compound & space group & case & functional & remark & surface energy [J/m2] \\
\hline
Hf2Co2In & P4/mbm & (100) surface, 7.1 Å film & HSE06 & doubtful: it includes the strain energy of another functional's geometry & 1.98 \\
Hf5ZrRu6 & Cmmm, orthorhombic & (010)-oriented surface, t_film = 13.6 Å & PBEsol & - & 2.55 \\
BaCa2Mg2In2 & R-3m, rhombohedral & (11-20)-oriented surface, t_film = 5.1 Å & MACE-MPA-0 (machine-learned potential) & - & 0.48 \\
Li2CaAg2As2 & R-3m, rhombohedral & (10-11)-oriented surface, t_film = 11.2 Å & PET-OMat-S (machine-learned potential) & - & 0.77 \\
Pt5Pd & P4/mmm, tetragonal & (110)-oriented surface, t_film = 3.9 Å & PBEsol & - & 2.21 \\
Au4InSnSb2 & I4/mmm, tetragonal & (100)-oriented surface, t_film = 8.5 Å & MS-B86bl & doubtful: it includes the strain energy of another functional's geometry & 0.34 \\
TiMnGaC & P63mc, hexagonal & (10-10)-oriented surface, t_film = 12.8 Å & r2SCAN & doubtful & 2.32 \\
PtSiS & Pca21, orthorhombic & (100)-oriented surface, t_film = 8.6 Å & WC & doubtful: it includes the strain energy of another functional's geometry & 1.50 \\